Crystal	Case	Theory	Remark	Result
a-SiO2 with a surface OH coverage of 4.1 per nm²	Hf(NO3)4 adsorbed, 1.45 nm² cell	transition-state theory on HSE06-D3(BJ)//r2SCAN+rVV10	not checked against measurements; one patch of a glass that a learned potential made; the slab has a lower form	Arrhenius activation energy of molecular desorption at 250 °C 1.34 eV; 150 °C rate constant for desorption as the intact molecule, as log10(k/s⁻¹) 4.7; 250 °C rate constant for desorption as the intact molecule, as log10(k/s⁻¹) 7.8; 350 °C rate constant for desorption as the intact molecule, as log10(k/s⁻¹) 9.8; 450 °C rate constant for desorption as the intact molecule, as log10(k/s⁻¹) 11.3
clean (0001) surface of ruthenium	H2O adsorbed on a full inhibitor layer of benzaldehyde (bound by benzaldehyde → C7H5O* + ½ H2; 2.5 per nm²), 1.57 nm² cell	transition-state theory on rev-vdW-DF2//r2SCAN+rVV10	r2SCAN+rVV10 missed its lab check on layers' densities and losses; includes a rearrangement of the surface	Arrhenius activation energy of molecular desorption at 250 °C 0.48 eV; 150 °C rate constant for desorption as the intact molecule, as log10(k/s⁻¹) 11.6; 250 °C rate constant for desorption as the intact molecule, as log10(k/s⁻¹) 12.7
bare TiN(100) slab	(1-ethyl-1,4-cyclohexadiene)(ethylbenzene)ruthenium adsorbed on a full inhibitor layer of 3-hexyne (bound by hexyne → C6H9* + ½ H2; 2.8 per nm²), less one molecule per cell,, 1.78 nm² cell	transition-state theory on r2SCAN+rVV10	not checked against measurements; with estimated vibrations	Arrhenius activation energy of molecular desorption at 250 °C 0.93 eV; log10 of the pre-exponential factor for molecular desorption in s⁻¹ at 250 °C 19.1; 150 °C rate constant for desorption as the intact molecule, as log10(k/s⁻¹) 8.0; 250 °C rate constant for desorption as the intact molecule, as log10(k/s⁻¹) 10.1; 350 °C rate constant for desorption as the intact molecule, as log10(k/s⁻¹) 11.5
amorphous Si3N4, surface groups: 4.3 NH2/nm² + 4.3 NH/nm²	MoCl5 adsorbed on a full inhibitor layer of 1,2,4-triazole (bound by triazole + NH2* → C2H2N3* + NH3; 3.4 per nm²), 1.16 nm² cell	transition-state theory on HSE06-D3(BJ)//r2SCAN+rVV10	not checked against measurements; one patch of a glass that a learned potential made; the slab has a lower form; with estimated vibrations	Arrhenius activation energy of molecular desorption at 400 °C 1.51 eV; 250 °C rate constant for desorption as the intact molecule, as log10(k/s⁻¹) 4.5; 400 °C rate constant for desorption as the intact molecule, as log10(k/s⁻¹) 7.8; 550 °C rate constant for desorption as the intact molecule, as log10(k/s⁻¹) 9.8
bare Mo(110)	MoO2Cl2 adsorbed on a full inhibitor layer of acetic acid (bound by AcOH → C2H3O* + O* + ½ H2; 3.9 per nm²), 1.54 nm² cell	transition-state theory on optB88-vdW//r2SCAN+rVV10	not checked against measurements; with estimated vibrations	Arrhenius activation energy of molecular desorption at 400 °C 1.78 eV; 250 °C rate constant for desorption as the intact molecule, as log10(k/s⁻¹) 1.0; 400 °C rate constant for desorption as the intact molecule, as log10(k/s⁻¹) 4.9; 550 °C rate constant for desorption as the intact molecule, as log10(k/s⁻¹) 7.3
clean C54-TiSi2(001)	MoCl5 adsorbed on a full inhibitor layer of pyridine (bound by pyridine → C5H4N* + H*; 3.8 per nm²), less one molecule per cell,, 1.57 nm² cell	transition-state theory on optB88-vdW//r2SCAN+rVV10	not checked against measurements; the slab has a lower form; with estimated vibrations	Arrhenius activation energy of molecular desorption at 400 °C 3.90 eV; 250 °C rate constant for desorption as the intact molecule, as log10(k/s⁻¹) -18.3; 400 °C rate constant for desorption as the intact molecule, as log10(k/s⁻¹) -9.9; 550 °C rate constant for desorption as the intact molecule, as log10(k/s⁻¹) -4.5
a-Al2O3 with a surface OH coverage of 7.2 per nm²	bis(ethylcyclopentadienyl)ruthenium adsorbed on a full inhibitor layer of (dimethylamino)trimethylsilane (bound by SiMe3(NMe2) + H* → SiC3H9* + C2H7N; 2.7 per nm²), less one molecule per cell,, 1.11 nm² cell	transition-state theory on HSE06-D3(BJ)//r2SCAN+rVV10	not checked against measurements; one patch of a glass that a learned potential made; the slab has a lower form; with estimated vibrations	Arrhenius activation energy of molecular desorption at 250 °C 0.94 eV; 150 °C rate constant for desorption as the intact molecule, as log10(k/s⁻¹) 7.0; 250 °C rate constant for desorption as the intact molecule, as log10(k/s⁻¹) 9.2; 350 °C rate constant for desorption as the intact molecule, as log10(k/s⁻¹) 10.6
clean (110) surface of tungsten	bis(ethylcyclopentadienyl)ruthenium adsorbed on a full inhibitor layer of aniline (bound by aniline → C6H6N* + ½ H2; 2.0 per nm²), less one molecule per cell,, 1.48 nm² cell	transition-state theory on r2SCAN+rVV10	not checked against measurements; with estimated vibrations	Arrhenius activation energy of molecular desorption at 250 °C 3.60 eV; log10 of the pre-exponential factor for molecular desorption in s⁻¹ at 250 °C 18.7; 150 °C rate constant for desorption as the intact molecule, as log10(k/s⁻¹) -24.2; 250 °C rate constant for desorption as the intact molecule, as log10(k/s⁻¹) -16.0; 350 °C rate constant for desorption as the intact molecule, as log10(k/s⁻¹) -10.5
model native oxide of Mo: a-MoO3, 4.1 OH nm⁻²	tricarbonyl(1,3-cyclohexadiene)ruthenium adsorbed, 1.46 nm² cell	transition-state theory on optB88-vdW//r2SCAN+rVV10	not checked against measurements; an electron probably moves on adsorption; one patch of a glass that a learned potential made	Arrhenius activation energy of molecular desorption at 250 °C 1.11 eV; 150 °C rate constant for desorption as the intact molecule, as log10(k/s⁻¹) 4.9; 250 °C rate constant for desorption as the intact molecule, as log10(k/s⁻¹) 7.4; 350 °C rate constant for desorption as the intact molecule, as log10(k/s⁻¹) 9.1; 450 °C rate constant for desorption as the intact molecule, as log10(k/s⁻¹) 10.4
hydroxylated m-ZrO2(-111) slab carrying 4.5 bridging OH per nm²	MoCl5 adsorbed on a full inhibitor layer of butanethiol (bound by BuSH + OH* → C4H9S* + H2O; 3.0 per nm²), less one molecule per cell,, 1.33 nm² cell	transition-state theory on optB88-vdW//r2SCAN+rVV10	not checked against measurements; with estimated vibrations	Arrhenius activation energy of molecular desorption at 400 °C 2.18 eV; 250 °C rate constant for desorption as the intact molecule, as log10(k/s⁻¹) -3.3; 400 °C rate constant for desorption as the intact molecule, as log10(k/s⁻¹) 1.4; 550 °C rate constant for desorption as the intact molecule, as log10(k/s⁻¹) 4.4
amorphous HfO2 with 6.7 OH per nm²	bis(ethylcyclopentadienyl)ruthenium adsorbed on a full inhibitor layer of acetic acid (bound by AcOH + OH* → C2H3O2* + H2O; 6.7 per nm²), 1.19 nm² cell	transition-state theory on rev-vdW-DF2//r2SCAN+rVV10	not checked against measurements; one patch of a glass that a learned potential made; with estimated vibrations	Arrhenius activation energy of molecular desorption at 250 °C 0.54 eV; 150 °C rate constant for desorption as the intact molecule, as log10(k/s⁻¹) 11.7; 250 °C rate constant for desorption as the intact molecule, as log10(k/s⁻¹) 13.0
clean (111) surface of platinum	HfCl4 adsorbed on a full inhibitor layer of bis(dimethylamino)dimethylsilane (bound by SiMe2(NMe2)2 → SiC6H17N2* + ½ H2; 1.2 per nm²), less one molecule per cell,, 1.67 nm² cell	transition-state theory on rev-vdW-DF2//r2SCAN+rVV10	not checked against measurements; a better pose may have been missed; with estimated vibrations	Arrhenius activation energy of molecular desorption at 250 °C 1.92 eV; 150 °C rate constant for desorption as the intact molecule, as log10(k/s⁻¹) -5.7; 250 °C rate constant for desorption as the intact molecule, as log10(k/s⁻¹) -1.3; 350 °C rate constant for desorption as the intact molecule, as log10(k/s⁻¹) 1.7
clean (111) surface of copper	p-toluidine adsorbed, 0.88 nm² cell	transition-state theory on optB88-vdW//r2SCAN+rVV10	not checked against measurements	Arrhenius activation energy of molecular desorption at 250 °C 1.00 eV; 150 °C rate constant for desorption as the intact molecule, as log10(k/s⁻¹) 5.8; 250 °C rate constant for desorption as the intact molecule, as log10(k/s⁻¹) 8.2; 350 °C rate constant for desorption as the intact molecule, as log10(k/s⁻¹) 9.7; 450 °C rate constant for desorption as the intact molecule, as log10(k/s⁻¹) 10.8
bare NiAl(110) slab	MoCl5 adsorbed on a full inhibitor layer of aniline (bound by aniline → C6H6N* + ½ H2; 4.3 per nm²), 0.92 nm² cell	transition-state theory on rev-vdW-DF2//r2SCAN+rVV10	not checked against measurements; the adsorbed precursor is ionized, so this holds only at about one per cell; with estimated vibrations	Arrhenius activation energy of molecular desorption at 400 °C 0.60 eV; 250 °C rate constant for desorption as the intact molecule, as log10(k/s⁻¹) 11.0; 400 °C rate constant for desorption as the intact molecule, as log10(k/s⁻¹) 12.3; 550 °C rate constant for desorption as the intact molecule, as log10(k/s⁻¹) 13.1
a-TiO2 with a surface OH coverage of 4.1 per nm²	MoCl5 adsorbed on a full inhibitor layer of 3-hexyne (bound by hexyne + H* → C6H11*; 2.7 per nm²), 1.46 nm² cell	transition-state theory on optB88-vdW//r2SCAN+rVV10	not checked against measurements; one patch of a glass that a learned potential made; with estimated vibrations	Arrhenius activation energy of molecular desorption at 400 °C 0.91 eV; 250 °C rate constant for desorption as the intact molecule, as log10(k/s⁻¹) 9.7; 400 °C rate constant for desorption as the intact molecule, as log10(k/s⁻¹) 11.7; 550 °C rate constant for desorption as the intact molecule, as log10(k/s⁻¹) 13.0
a-WO3 surface (4.1 OH nm⁻²) representing the native oxide of tungsten	MoO2Br2 adsorbed, 1.46 nm² cell	transition-state theory on optB88-vdW//r2SCAN+rVV10	not checked against measurements; one patch of a glass that a learned potential made	Arrhenius activation energy of molecular desorption at 250 °C 0.71 eV; 150 °C rate constant for desorption as the intact molecule, as log10(k/s⁻¹) 8.7; 250 °C rate constant for desorption as the intact molecule, as log10(k/s⁻¹) 10.4; 350 °C rate constant for desorption as the intact molecule, as log10(k/s⁻¹) 11.5; 450 °C rate constant for desorption as the intact molecule, as log10(k/s⁻¹) 12.2